transition-state theory on HSE06-D3(BJ)//r2SCAN+rVV10 predicts that the reaction O-Hf(NEtMe)3* + HCOOH → O-Hf(NEtMe)2(O2CH)* + HNEtMe (co-reactant's ligand exchange; following O-H* + Hf(NEtMe)4 → O-Hf(NEtMe)3* + HNEtMe; the grafted Hf is bonded to one O and one OH of the surface) on α-cristobalite SiO$_{2}$(101) terminated by 4.9 non-geminal single silanol groups per nm² (surface supercell of 1.63 nm²) (remark: r2SCAN+rVV10 missed its lab check on barriers; a higher saddle may lie on the way; a lower path may exist; the saddle may be that of another motion) has a log10 of the reaction rate per free site in s⁻¹ from the gas at 1 Torr and 100 °C of 1.9, a log10 of the reaction rate per free site in s⁻¹ from the gas at 1 Torr and 200 °C of 1.6, a log10 of the reaction rate per free site in s⁻¹ from the gas at 1 Torr and 300 °C of 1.4, a log10 of the reaction rate per free site in s⁻¹ from the gas at 1 Torr and 400 °C of 1.3, a log10 of the rate constant in s⁻¹ from the adsorbed state at 100 °C of 5.4 and a log10 of the rate constant in s⁻¹ from the adsorbed state at 200 °C of 6.9.

transition-state theory on RPBE//r2SCAN+rVV10 predicts that the reaction GeH4(g) → GeH3* + H* (dissociative adsorption) at the two atoms of one dimer (bare Si and bare Si) on clean Si(001)-2×1, calculated in a cell of four dimers (surface supercell of 1.18 nm²) (remark: r2SCAN+rVV10 missed its lab check on barriers) has a log10 of the reaction rate per free site in s⁻¹ from the gas at 1 Torr and 400 °C of 0.1, a log10 of the reaction rate per free site in s⁻¹ from the gas at 1 Torr and 600 °C of 0.8, a log10 of the reaction rate per free site in s⁻¹ from the gas at 1 Torr and 800 °C of 1.2 and a log10 of the reaction rate per free site in s⁻¹ from the gas at 1 Torr and 1000 °C of 1.6.